Computed values

Mn2IrAl (112) in P4/mmm was studied in DFT-r2SCAN, where its specific surface energy equals 1.71 J m-2.

Within DFT-r2SCAN, Li2Pt5Al (110) in Immm is found to have a specific surface energy of 1.67 J m-2.